Computed values

GGA-PBEsol run on ZrO2 (C2/m), (100) surface, 12.6 Å film finished: calculated band gap E_g = 4.31 eV [lab value: bulk ZrO2 (phase not stated): band gap = 5.8 eV]
GGA-PBEsol run on Ni2ZnGe (Fm-3m), neutral Ni vacancy, 32-atom cell, from the pure elements finished: ΔE_f = 0.34 eV
vdW-DF2 run on Sn2GeSi (R3m), Sb-on-Sn substitution (next to 1 Ge and 3 Si), with 25% antimony finished: electronic DOS in a window of about ±0.4 eV centered on the Fermi energy = 0.245 states/eV per atom
DFT-LDA run on HfZrN2 (Pmma), Cl-on-N substitution (next to 4 Hf and 2 Zr), 1 out of 16 finished: electronic DOS in a window of about ±0.4 eV centered on the Fermi energy = 0.277 states/eV per atom
GGA-PBE run on Zn4S3Se (P3m1), As-on-Se substitution (site 1 of 2), with 25% arsenic finished: lattice parameter a = 3.879 Å, unit-cell edge length c = 25.67 Å, average distance from the dopant site to its 4 nearest neighbors = 2.497 Å, change in average atomic volume = -0.135 %
MACE-MPA-0 (machine-learned potential) run on chalcopyrite copper aluminum diselenide, (110)-oriented surface, thickness t = 7.9 Å finished: E_surf = 0.40 J m⁻²
r²SCAN run on cubic potassium hexafluorosilicate, Rb-on-K substitution, 1 out of 8 finished: energy of substitution = 0.03 eV
GGA-PBE run on zinc-blende SnGe finished: polycrystalline shear wave velocity = 2.343 km/s, Debye temperature derived from elastic moduli = 248.8 K
DFT-LDA run on MnCuZn2 (P4/mmm), (110)-oriented surface, thickness t = 5.8 Å finished: electronic DOS in a window of about ±0.2 eV centered on the Fermi energy = 0.638 states/eV per atom, spin polarization around the Fermi energy = -27.81 %, highest spin magnetic moment among all atomic sites = 3.588 Bohr magnetons
GGA-PBE run on Pt2AgZn (P4/mmm), (110)-oriented surface, thickness t = 4.0 Å (remark: doubtful) finished: electronic DOS in a window of about ±0.2 eV centered on the Fermi energy = 0.599 states/eV per atom
MS2 run on rhombohedral germanium telluride, (11-20)-oriented surface, thickness t = 10.6 Å finished: calculated E_g (direct) = 0.690 eV
r²SCAN run on Bi2Sb2TeSe5, two-dimensional structure (remark: doubtful) finished: VBM depth below vacuum = 5.78 eV
r²SCAN run on antifluorite rubidium selenide, (110)-oriented surface, thickness t = 17.2 Å finished: E_surf = 0.24 J m⁻²
DFT-LDA run on CaHfPt2 (Amm2) finished: lattice parameter a = 4.444 Å, b lattice parameter = 3.394 Å, unit-cell edge length c = 10.06 Å, density ρ = 13.32 g cm⁻³, average nearest-neighbour interatomic distance = 2.733 Å, shortest nearest-neighbor distance = 2.688 Å
GGA-PBEsol run on NbWMo (Fmm2), (010)-oriented surface, thickness t = 9.0 Å finished: E_surf = 3.03 J m⁻²
rSCAN run on trigonal tellurium (P3_121), (0001)-oriented surface, thickness t = 6.0 Å finished: VBM depth below vacuum = 5.86 eV [lab value: Te (P3121): ionisation energy = 4.9 eV (photoemission threshold)]
HSE run on spinel MnCr2S4 (Fd-3m), neutral Mn vacancy, 28-atom cell (remark: not the ground state) finished: calculated largest spacing between adjacent energy levels near the Fermi level = 1.183 eV, calculated HOMO-LUMO energy gap ΔE_HL = 0.000 eV, total magnetization of the cell = 37 Bohr magnetons, highest spin magnetic moment among all atomic sites = 4.365 Bohr magnetons
GGA-PBEsol run on Hf3Ti (Imm2) finished: density ρ = 11.88 g cm⁻³, average nearest-neighbour interatomic distance = 3.009 Å, lattice parameter a = 3.106 Å, b lattice parameter = 9.785 Å, unit-cell edge length c = 5.365 Å, average distance from Hf to its 12 nearest neighbors = 3.069 Å
GGA-PBE run on C15 HfW2, Sc-on-Hf substitution, 1 out of 8 finished: electronic DOS in a window of about ±0.4 eV centered on the Fermi energy = 0.505 states/eV per atom
GGA-PBE run on Bi2Sb2Se3Te3, I-on-Te substitution (site 2 of 3) in a sheet, 1 out of 6 (remark: doubtful) finished: vacuum work function = 4.54 eV
r²SCAN run on nitratine (sodium nitrate), neutral N self-interstitial, periodic cell with 30 atoms finished: largest host-atom relaxation distance = 1.000 Å
r2SCAN+D3(BJ) run on rhombohedral bismuth triiodide, two-dimensional structure, 2-layer finished: energy of cleavage = 0.18 J m⁻²
GGA-PBE run on Ti2NbN3 (I4/mmm) finished: electronic DOS in a window of about ±0.2 eV centered on the Fermi energy = 0.424 states/eV per atom
GGA-PBEsol run on antifluorite magnesium stannide (Fm-3m), (111)-oriented surface, thickness t = 15.6 Å finished: average nearest-neighbour interatomic distance = 2.877 Å, geometric slab thickness excluding atomic radii = 13.08 Å, shortest nearest-neighbor distance = 2.818 Å